Computed values

According to PBE+D3(BJ), hexagonal MoReS4 [P-6m2] (2 GPa) has a N(E) within ~0.2 eV of EF of 0.514 states/eV per atom. At the r2SCAN level, tetragonal LiAuSb [P4/nmm] (biaxially strained by -1% in the (100) plane) shows an average volume per atom of 22.1 Å3/atom. According to PBEsol, orthorhombic diniobium carbide (Nb2C) [Pnma] (+0.8% strain applied along the [010] axis) has an average volume per atom of 13.8 Å3/atom. According to MACE-MPA-0 (machine-learned potential), cubic Sr2PbNbO6 [Fm-3m] (remark: without LO-TO splitting) has a highest-frequency Γ mode without LO–TO splitting of 691 cm^-1.